DFT results

[r2SCAN with HSE06 band edges] ferroelectric LiNbO3 [R3c], aluminum interstitial defect (remark: a lower state may be missing; a further charge may be stable): lowest stable charge = 2 e
[hybrid DFT (HSE06)] zinc-blende AlAs [F-43m], substitutional rhodium on the aluminum site (remark: a charge may not be stable): lowest stable charge = -2 e